Mo3 S8 Ti1 in P-6m2, No. 187, neutral molybdenum vacancy (site 2 of 2), 36-atom cell
functional: PBE+D3(BJ)
DOS near EF (about ±0.4 eV): 0.380 states/eV per atom

Li1 Mn1 O2 in P2/c, No. 13, neutral lithium self-interstitial, 32-atom cell
functional: DFT-PBE
greatest distance moved by any host atom: 0.569 Å

As1 B2 Co4 P1 W4 in Pm, No. 6
functional: DFT-PBEsol
ρ: 13.46 g cm⁻³
mean nearest-neighbour distance: 2.231 Å
cell length a: 5.917 Å
lattice parameter b: 3.402 Å
cell parameter along the c axis: 6.734 Å
conventional unit-cell parameter β: 90.17 deg

Ag1 Cr1 S2 in R3m, No. 160
functional: rev-vdW-DF2
calculated largest energy gap near the Fermi level: 0.569 eV
calculated gap between the highest occupied and lowest unoccupied levels: 0.569 eV

Mo in Im-3m, W substituting for Mo, 12.5% W
functional: DFT-PBE
DOS near EF (about ±0.4 eV): 0.648 states/eV per atom

Ti2PbBiO6 in R3, sheet, 1 layer
functional: DFT (LDA)
remark: doubtful: it includes the strain energy of another functional's geometry
formation enthalpy: -2.4 eV/atom

Ge1 Mg1 O6 Ti2 in R3, No. 146, neutral magnesium self-interstitial, 40-atom cell, from the pure elements
functional: PET-OMAD-S (machine-learned potential)
defect formation enthalpy ΔHf: 0.0 eV

ordered GeSe0.5S0.5 in Pmc21, No. 26
functional: PET-OMAD-S (machine-learned potential)
remark: doubtful: it includes the strain energy of another functional's geometry
mixing enthalpy with respect to Pnma GeSe and Pnma GeS: 5.242 meV atom⁻¹

ordered Mg0.2Cd0.4Zn0.4Te in R3m, No. 160, (11-20) surface, 4.5 Å film
functional: DFT-PBEsol
IP: 5.5 eV

O7 Sc2 Si1 Ti1 in Cm, No. 8, (010) surface, 13.0 Å film
functional: PW91
IP: 6.1 eV

Ni1 Pt1 in R-3m, No. 166, (11-20) surface, 4.0 Å film
functional: revPBE
workfunction: 4.3 eV

Hf1 S8 Sn1 Zr2 in Cm, No. 8, 2D form, 1 layer
functional: r²SCAN+D3(BJ)
IP: 6.9 eV

Zn2GaAl3O8 in R-3m, neutral O vacancy (next to 2 Al, 1 Ga and 1 Zn), 28-atom cell, from the pure elements
functional: SevenNet-l3i5+D3(BJ) (machine-learned potential)
defect formation enthalpy ΔHf: 5.9 eV

NiFe in P4/nmm, (100) surface, 7.5 Å film
functional: DFT-PBE
surface energy: 2.4 J/m2

tetradymite-type Sb2SeTe2 in R-3m
functional: PW91
remark: doubtful: it includes the strain energy of another functional's geometry
formation enthalpy: -0.2 eV/atom

Al5 Ni1 in P2/m, No. 10
functional: DFT-PBEsol
DOS near EF (about ±0.4 eV): 0.372 states/eV per atom